Calculated properties

Calculations on wurtzite-type Al₀.₆₇Sc₀.₃₃N doped with calcium on 2.08% of the cation sites and oxygen on 2.08% of the anion sites (fully relaxed, single Al₃₁Sc₁₆CaN₄₇O SQS, single domain) with r²SCAN (remark: the same calculation in r2SCAN+rVV10 missed its lab check) yield a piezoelectric constant d33 of 24.4 pm/V, a piezoelectric constant d31 of -8.7 pm/V, a piezoelectric constant d15 of -2.4 pm/V and a piezoelectric constant d33,f of a clamped film (along c) of 12.95 pm/V.
Calculations on wurtzite AlN alloyed with B and La at 8.33% and 8.33% of the cation sites, respectively (fully relaxed, single Al₄₀B₄La₄N₄₈ SQS, single domain) with r²SCAN+rVV10 (remark: this method missed its lab check) yield a piezoelectric constant d33 of 7.5 pm/V, a piezoelectric constant d31 of -3.2 pm/V, a piezoelectric constant d15 of -4.8 pm/V and a piezoelectric constant d33,f of a clamped film (along c) of 5.17 pm/V.
Calculations on wurtzite GaN alloyed with Mg and Hf at 25% and 25% of the cation sites, respectively (fully relaxed, single Ga₂₄Mg₁₂Hf₁₂N₄₈ SQS, single domain) with r²SCAN+rVV10 (remark: this method missed its lab check) yield a piezoelectric constant d33 of 26.6 pm/V, a piezoelectric constant d31 of -9.2 pm/V, a piezoelectric constant d15 of -3.3 pm/V and a piezoelectric constant d33,f of a clamped film (along c) of 14.38 pm/V.
With GGA-PBEsol, we obtain for silicon-doped Hf₀.₅Zr₀.₅O₂ in the polar Pca2_1 phase, Si on 9.38% of cation sites (zero stress, single Zr₁₅Hf₁₄Si₃O₆₄ SQS, single domain, axis 1 ∥ long axis, axis 3 ∥ P (fluorite reference)) (remark: not checked against measurements; uncertain, as one strain is very soft; functionals disagree widely) a piezoelectric constant d33 of -10.2 pm/V.
With r²SCAN+rVV10, we obtain for wurtzite-type AlN with dysprosium substituted on 16.7% of the cation sites (fully relaxed, single Al₄₀Dy₈N₄₈ SQS, single domain) (remark: this method missed its lab check) a piezoelectric constant d33 of 8.8 pm/V, a piezoelectric constant d31 of -3.8 pm/V, a piezoelectric constant d15 of -4.0 pm/V and a piezoelectric constant d33,f of a clamped film (along c) of 5.72 pm/V.
Calculations on the polar o-phase of HfO₂ (space group Pca2_1) doped with Mo at 6.25% of cation sites and charge-balanced by vacancies on 3.12% of cation sites (zero stress, single Hf₂₉Mo₂O₆₄ SQS, single domain, axis 1 ∥ long axis, axis 3 ∥ P (fluorite reference)) with r²SCAN+rVV10 (remark: not checked against measurements) yield a piezoelectric constant d33 of -2.7 pm/V, a piezoelectric constant d31 of -6.2 pm/V, a piezoelectric constant d32 of -2.0 pm/V, a piezoelectric constant d15 of -4.0 pm/V, a piezoelectric constant d24 of 5.9 pm/V and a piezoelectric constant d33,f of a clamped film (along c) of -4.89 pm/V.
Calculations on wurtzite-type GaN doped with beryllium on 2.08% of the cation sites and oxygen on 2.08% of the anion sites (fully relaxed, single Ga₄₇BeN₄₇O SQS, single domain) with LDA (remark: the same calculation in r2SCAN+rVV10 missed its lab check) yield a piezoelectric constant d33 of 2.7 pm/V, a piezoelectric constant d31 of -1.4 pm/V, a piezoelectric constant d15 of -2.8 pm/V and a piezoelectric constant d33,f of a clamped film (along c) of 2.06 pm/V.
With HSE, we obtain for wz-ZnO with Si and compensating vacancies on 4.17% and 4.17% of the cation lattice sites, respectively (fully relaxed, single Zn₄₄Si₂O₄₈ SQS, single domain) (remark: the same calculation in r2SCAN+rVV10 missed its lab check) a piezoelectric constant d33 of 9.8 pm/V, a piezoelectric constant d31 of -4.8 pm/V, a piezoelectric constant d15 of -10.0 pm/V and a piezoelectric constant d33,f of a clamped film (along c) of 5.44 pm/V.
With GGA-PBEsol, we obtain for the polar Pca2₁ phase of HfO₂ with 6.25 cat.% Gd and 6.25 cat.% Nb (zero stress, single Hf₂₈Gd₂Nb₂O₆₄ SQS, single domain, axis 1 ∥ long axis, axis 3 ∥ P (fluorite reference)) (remark: not checked against measurements) a piezoelectric constant d33 of -2.2 pm/V, a piezoelectric constant d31 of -3.1 pm/V, a piezoelectric constant d32 of -1.9 pm/V, a piezoelectric constant d15 of -2.8 pm/V, a piezoelectric constant d24 of 8.6 pm/V and a piezoelectric constant d33,f of a clamped film (along c) of -3.85 pm/V.
With LDA, we obtain for gadolinium- and silicon-doped Pca2_1 HfO₂ with the two dopants on 6.25% and 3.12% of the cation sites respectively and 1.56% of the O sites vacant for charge compensation (zero stress, single Hf₂₉Gd₂SiO₆₃ SQS, single domain, axis 1 ∥ long axis, axis 3 ∥ P (fluorite reference)) (remark: not checked against measurements) a piezoelectric constant d33 of -1.1 pm/V, a piezoelectric constant d31 of 1.1 pm/V, a piezoelectric constant d32 of -2.1 pm/V, a piezoelectric constant d15 of 5.1 pm/V, a piezoelectric constant d24 of 14.7 pm/V and a piezoelectric constant d33,f of a clamped film (along c) of -1.53 pm/V.
With LDA, we obtain for wurtzite Al₀.₆₇Sc₀.₃₃N alloyed with Mg and Si at 4.17% and 4.17% of the cation sites, respectively (fully relaxed, single Al₂₈Sc₁₆Si₂Mg₂N₄₈ SQS, single domain) (remark: the same calculation in r2SCAN+rVV10 missed its lab check) a piezoelectric constant d33 of 34.1 pm/V, a piezoelectric constant d31 of -12.1 pm/V, a piezoelectric constant d15 of -2.8 pm/V and a piezoelectric constant d33,f of a clamped film (along c) of 15.43 pm/V.
With HSE, we obtain for ferroelectric Pca21-phase Hf₀.₂₅Zr₀.₇₅O₂ with uncompensated V_O (6.25% of O sites) (zero stress, single Zr₂₄Hf₈O₆₀ SQS, single domain, axis 1 ∥ long axis, axis 3 ∥ P (fluorite reference)) (remark: not checked against measurements) a piezoelectric constant d33 of -3.8 pm/V, a piezoelectric constant d31 of -2.6 pm/V, a piezoelectric constant d32 of -2.2 pm/V, a piezoelectric constant d15 of -3.0 pm/V, a piezoelectric constant d24 of 6.4 pm/V and a piezoelectric constant d33,f of a clamped film (along c) of -5.34 pm/V.
With GGA-PBEsol, we obtain for polar orthorhombic (Pca21) HfO2 with Sn on 6.25% of the cation sites (stress-free, one quasi-random Hf30Sn2O64 cell, single domain, axis 1 the long one and 3 along the polarization as counted from fluorite) (remark: not checked against measurements) a piezoelectric constant d33 of -2.4 pm/V, a piezoelectric constant d31 of -4.0 pm/V, a piezoelectric constant d32 of -1.6 pm/V, a piezoelectric constant d15 of -3.5 pm/V, a piezoelectric constant d24 of 6.6 pm/V and a piezoelectric constant d33,f of a clamped film (along c) of -4.01 pm/V.
Calculations on polar orthorhombic (Pca21) Hf0.5Zr0.5O2 with Ga on 6.25% of the cation sites and compensating vacancies on 1.56% of the O sites (stress-free, one quasi-random Hf15Zr15Ga2O63 cell, single domain, axis 1 the long one and 3 along the polarization as counted from fluorite) with LDA (remark: not checked against measurements) yield a piezoelectric constant d33 of -2.0 pm/V, a piezoelectric constant d31 of -0.3 pm/V, a piezoelectric constant d32 of -2.9 pm/V, a piezoelectric constant d15 of -1.5 pm/V, a piezoelectric constant d24 of 14.1 pm/V and a piezoelectric constant d33,f of a clamped film (along c) of -3.18 pm/V.
With HSE, we obtain for yttrium- and scandium-doped Pca2_1 ZrO₂ with the two dopants on 6.25% and 6.25% of the cation sites respectively and 3.12% of the O sites vacant for charge compensation (zero stress, single Zr₂₈Y₂Sc₂O₆₂ SQS, single domain, axis 1 ∥ long axis, axis 3 ∥ P (fluorite reference)) (remark: not checked against measurements; a more distorted form of the stress-free polar phase is lower) a piezoelectric constant d33 of -0.6 pm/V, a piezoelectric constant d31 of -1.1 pm/V, a piezoelectric constant d32 of -3.1 pm/V, a piezoelectric constant d15 of -0.9 pm/V, a piezoelectric constant d24 of 9.1 pm/V and a piezoelectric constant d33,f of a clamped film (along c) of -1.96 pm/V.
Calculations on aluminum- and cerium-doped Pca2_1 HfO₂ with the two dopants on 12.5% and 6.25% of the cation sites respectively and 3.12% of the O sites vacant for charge compensation (zero stress, single Hf₂₆Al₄Ce₂O₆₂ SQS, single domain, axis 1 ∥ long axis, axis 3 ∥ P (fluorite reference)) with HSE (remark: not checked against measurements; the polar phase is strongly distorted; uncertain, as one strain is very soft) yield a piezoelectric constant d33 of -5.9 pm/V, a piezoelectric constant d31 of -12.6 pm/V, a piezoelectric constant d32 of -5.3 pm/V, a piezoelectric constant d15 of -12.7 pm/V and a piezoelectric constant d24 of 6.5 pm/V.
Calculations on wurtzite-type Al₀.₇₅Sc₀.₂₅N with lanthanum substituted on 4.17% of the cation sites (fully relaxed, single Al₃₄Sc₁₂La₂N₄₈ SQS, single domain) with GGA-PBEsol (remark: the same calculation in r2SCAN+rVV10 missed its lab check) yield a piezoelectric constant d33 of 16.5 pm/V, a piezoelectric constant d31 of -6.4 pm/V, a piezoelectric constant d15 of -4.4 pm/V and a piezoelectric constant d33,f of a clamped film (along c) of 9.63 pm/V.
Calculations on wurtzite AlN alloyed with Ca and Ti at 25% and 25% of the cation sites, respectively (fully relaxed, single Al₂₄Ca₁₂Ti₁₂N₄₈ SQS, single domain) with HSE (remark: the same calculation in r2SCAN+rVV10 missed its lab check) yield a piezoelectric constant d33 of 15.7 pm/V, a piezoelectric constant d31 of -6.0 pm/V, a piezoelectric constant d15 of -3.2 pm/V and a piezoelectric constant d33,f of a clamped film (along c) of 8.77 pm/V.
With r²SCAN, we obtain for Hf₀.₇₅Zr₀.₂₅O₂:Ba (Pca2₁, 3.12% cation-site substitution, 1.56% of O sites vacant for charge balance) (zero stress, single Hf₂₃Zr₈BaO₆₃ SQS, single domain, axis 1 ∥ long axis, axis 3 ∥ P (fluorite reference)) (remark: not checked against measurements) a piezoelectric constant d33 of -1.7 pm/V, a piezoelectric constant d31 of -3.7 pm/V, a piezoelectric constant d32 of -2.8 pm/V, a piezoelectric constant d15 of -3.8 pm/V, a piezoelectric constant d24 of 6.2 pm/V and a piezoelectric constant d33,f of a clamped film (along c) of -3.59 pm/V.
With r²SCAN+rVV10, we obtain for wurtzite AlN alloyed with Li and Ta at 8.33% and 8.33% of the cation sites, respectively (fully relaxed, single Al₄₀Li₄Ta₄N₄₈ SQS, single domain) (remark: this method missed its lab check) a piezoelectric constant d33 of 12.9 pm/V, a piezoelectric constant d31 of -4.3 pm/V, a piezoelectric constant d15 of -2.4 pm/V and a piezoelectric constant d33,f of a clamped film (along c) of 9.04 pm/V.
With GGA-PBEsol, we obtain for carbon-doped Hf₀.₅Zr₀.₅O₂ in the polar Pca2_1 phase, C on 12.5% of cation sites (zero stress, single Hf₁₄Zr₁₄C₄O₆₄ SQS, single domain, axis 1 ∥ long axis, axis 3 ∥ P (fluorite reference)) (remark: not checked against measurements; uncertain, as one strain is very soft; functionals disagree widely) a piezoelectric constant d33 of -5.4 pm/V.
With r²SCAN, we obtain for wurtzite AlN doped with La (16.7% of all cation sites), with the dopants filling adjacent c-planes in sequence (σ = 0, Al₄₀La₈N₄₈ supercell, monodomain) (remark: the same calculation in r2SCAN+rVV10 missed its lab check; uncertain, as one strain is very soft) a piezoelectric constant d33 of 6.4 pm/V, a piezoelectric constant d31 of -2.8 pm/V and a piezoelectric constant d15 of -37.0 pm/V.
With HSE, we obtain for wurtzite ZnO with Ca on 41.7% of the cation sites (stress-free, one quasi-random Zn28Ca20O48 cell, single domain) (remark: the same calculation in r2SCAN+rVV10 missed its lab check; uncertain, as one strain is very soft) a piezoelectric constant d33 of 77.2 pm/V, a piezoelectric constant d31 of -30.0 pm/V and a piezoelectric constant d15 of -8.7 pm/V.
With r²SCAN, we obtain for polar orthorhombic (Pca21) ZrO2 with Ge on 6.25% of the cation sites and uncompensated vacancies on 1.56% of the O sites (stress-free, one quasi-random Zr30Ge2O63 cell, single domain, axis 1 the long one and 3 along the polarization as counted from fluorite) (remark: not checked against measurements) a piezoelectric constant d33 of -2.4 pm/V, a piezoelectric constant d31 of -4.4 pm/V, a piezoelectric constant d32 of -2.9 pm/V, a piezoelectric constant d15 of -7.4 pm/V, a piezoelectric constant d24 of 10.8 pm/V and a piezoelectric constant d33,f of a clamped film (along c) of -4.46 pm/V.
Calculations on lanthanum- and germanium-doped Pca2_1 Hf₀.₅Zr₀.₅O₂ with the two dopants on 6.25% and 3.12% of the cation sites respectively and 1.56% of the O sites vacant for charge compensation (zero stress, single Zr₁₅Hf₁₄La₂GeO₆₃ SQS, single domain, axis 1 ∥ long axis, axis 3 ∥ P (fluorite reference)) with r²SCAN+rVV10 (remark: not checked against measurements) yield a piezoelectric constant d33 of -2.1 pm/V, a piezoelectric constant d31 of -2.0 pm/V, a piezoelectric constant d32 of -2.0 pm/V, a piezoelectric constant d15 of -1.3 pm/V, a piezoelectric constant d24 of 9.7 pm/V and a piezoelectric constant d33,f of a clamped film (along c) of -3.45 pm/V.
With GGA-PBEsol, we obtain for wurtzite-type AlN with indium substituted on 33.3% of the cation sites (fully relaxed, single Al₃₂In₁₆N₄₈ SQS, single domain) (remark: the same calculation in r2SCAN+rVV10 missed its lab check) a piezoelectric constant d33 of 5.9 pm/V, a piezoelectric constant d31 of -2.8 pm/V, a piezoelectric constant d15 of -4.9 pm/V and a piezoelectric constant d33,f of a clamped film (along c) of 4.14 pm/V.
With r²SCAN, we obtain for the polar Pca2₁ phase of Hf₀.₅Zr₀.₅O₂ with 12.5 cat.% Sc and 12.5 cat.% Nb (zero stress, single Hf₁₂Zr₁₂Sc₄Nb₄O₆₄ SQS, single domain, axis 1 ∥ long axis, axis 3 ∥ P (fluorite reference)) (remark: not checked against measurements) a piezoelectric constant d33 of -1.6 pm/V, a piezoelectric constant d31 of -6.7 pm/V, a piezoelectric constant d32 of -2.6 pm/V, a piezoelectric constant d15 of -5.6 pm/V, a piezoelectric constant d24 of 8.1 pm/V and a piezoelectric constant d33,f of a clamped film (along c) of -3.96 pm/V.
With r²SCAN, we obtain for wurtzite AlN alloyed with Ga and Lu at 8.33% and 8.33% of the cation sites, respectively (fully relaxed, single Al₄₀Ga₄Lu₄N₄₈ SQS, single domain) (remark: the same calculation in r2SCAN+rVV10 missed its lab check) a piezoelectric constant d33 of 6.1 pm/V, a piezoelectric constant d31 of -2.5 pm/V, a piezoelectric constant d15 of -2.9 pm/V and a piezoelectric constant d33,f of a clamped film (along c) of 4.42 pm/V.
With r²SCAN, we obtain for ZrO₂:Co (Pca2₁, 6.25% cation-site substitution, 3.12% of O sites vacant for charge balance) (zero stress, single Zr₃₀Co₂O₆₂ SQS, single domain, axis 1 ∥ long axis, axis 3 ∥ P (fluorite reference)) (remark: not checked against measurements) a piezoelectric constant d33 of -0.9 pm/V, a piezoelectric constant d31 of -3.8 pm/V, a piezoelectric constant d32 of -3.6 pm/V, a piezoelectric constant d15 of -3.9 pm/V, a piezoelectric constant d24 of 8.4 pm/V and a piezoelectric constant d33,f of a clamped film (along c) of -3.12 pm/V.
Calculations on silicon-doped Hf₀.₅Zr₀.₅O₂ in the polar Pca2_1 phase, Si on 3.12% of cation sites (zero stress, single Zr₁₆Hf₁₅SiO₆₄ SQS, single domain, axis 1 ∥ long axis, axis 3 ∥ P (fluorite reference)) with r²SCAN (remark: not checked against measurements) yield a piezoelectric constant d33 of -1.1 pm/V, a piezoelectric constant d31 of -3.8 pm/V, a piezoelectric constant d32 of -2.4 pm/V, a piezoelectric constant d15 of -2.7 pm/V, a piezoelectric constant d24 of 8.4 pm/V and a piezoelectric constant d33,f of a clamped film (along c) of -3.01 pm/V.
Calculations on polar orthorhombic (Pca21) ZrO2 with Yb on 12.5% of the cation sites and compensating vacancies on 3.12% of the O sites (stress-free, one quasi-random Zr28Yb4O62 cell, single domain, axis 1 the long one and 3 along the polarization as counted from fluorite) with GGA-PBEsol (remark: not checked against measurements; uncertain, as one strain is very soft; functionals disagree widely) yield a piezoelectric constant d33 of -0.6 pm/V.
With GGA-PBEsol, we obtain for wurtzite AlN alloyed with Zn and Sn at 12.5% and 12.5% of the cation sites, respectively (fully relaxed, single Al₃₆Zn₆Sn₆N₄₈ SQS, single domain) (remark: the same calculation in r2SCAN+rVV10 missed its lab check) a piezoelectric constant d33 of 6.5 pm/V, a piezoelectric constant d31 of -2.8 pm/V, a piezoelectric constant d15 of -4.3 pm/V and a piezoelectric constant d33,f of a clamped film (along c) of 4.64 pm/V.